First-principles data

At the PET-OMat-S (machine-learned potential) level, InAl3AsSb3 in #8 (under 2 GPa) shows a lowest Γ-point phonon frequency excluding acoustic modes (imaginary reported as negative) of 30.44 cm-1.
At the MACE-MPA-0 (machine-learned potential) level, Hg5MgS4Te2 in P3m1 shows a lowest Γ-point phonon frequency excluding acoustic modes (imaginary reported as negative) of 17.16 cm-1.
According to HSE06, the Hf-Zr-Ni compound HfZr2Ni in #123 (at the lattice parameters of HfZr2Pd) has a lowest Γ-point phonon frequency excluding acoustic modes (imaginary reported as negative) of 82.98 cm-1.
According to r²SCAN, ZrTaSi in I4/mmm (+4.5% shear strain between [001] and [100]) has a lowest Γ-point phonon frequency excluding acoustic modes (imaginary reported as negative) of 130.7 cm-1.
At the PBEsol level, BaTiTa2O8 in P-3m1 shows a lowest Γ-point phonon frequency excluding acoustic modes (imaginary reported as negative) of -39.66 cm-1, a relative permittivity ε_r (electronic contribution, averaged over directions) of 4.062, a static refractive index n(0) averaged over directions of 2.015 and an extraordinary minus ordinary refractive index of -0.042.
According to HSE06, InGa2Al2As5 in I-4m2 (+3% uniaxial strain along [110]) has a lowest Γ-point phonon frequency excluding acoustic modes (imaginary reported as negative) of 55.35 cm-1.
At the r²SCAN level, the copper hafnium telluride Cu4HfTe4 in #121 shows a lowest Γ-point phonon frequency excluding acoustic modes (imaginary reported as negative) of 62.52 cm-1.
At the PBEsol level, KNa2Au3SbP in R3m shows a lowest Γ-point phonon frequency excluding acoustic modes (imaginary reported as negative) of 40.75 cm-1.
According to PBEsol, the magnesium cadmium mercury telluride MgCdHgTe3 in #115 has a lowest Γ-point phonon frequency excluding acoustic modes (imaginary reported as negative) of 19.43 cm-1.
According to HSE03+SOC, K5AuO2Se in #123 has a lowest Γ-point phonon frequency excluding acoustic modes (imaginary reported as negative) of 58.29 cm-1.
At the PBEsol level, Ba4SSe3 in #166 shows a lowest Γ-point phonon frequency excluding acoustic modes (imaginary reported as negative) of 49.94 cm-1, a relative permittivity ε_r (electronic contribution, averaged over directions) of 5.378, a static refractive index n(0) averaged over directions of 2.319 and an extraordinary minus ordinary refractive index of -0.002.
According to rVV10, NiO2 in P63mc (remark: doubtful: it relaxed to a cell whose proportions differ from the given one's by over 8%) has a lowest Γ-point phonon frequency excluding acoustic modes (imaginary reported as negative) of 36.41 cm-1.
At the r²SCAN level, the La-Au-Li compound La4Au3Li in #123 shows a lowest Γ-point phonon frequency excluding acoustic modes (imaginary reported as negative) of 24.20 cm-1.
According to MACE-MPA-0 (machine-learned potential), BaLaZn3In in P3m1 has a lowest Γ-point phonon frequency excluding acoustic modes (imaginary reported as negative) of 55.22 cm-1.
At the r²SCAN level, Cu2TlBSe4 in I-4 shows a lowest Γ-point phonon frequency excluding acoustic modes (imaginary reported as negative) of 52.49 cm-1.
At the PBEsol level, the hafnium nickel silicide HfNi2Si2 in #139 (under 5 GPa) shows a lowest Γ-point phonon frequency excluding acoustic modes (imaginary reported as negative) of 148.5 cm-1.